Compound; Symmetry; Theory; Enthalpy of formation [eV per atom]
LiBa2RuO6; Fm-3m; PBEsol; -2.0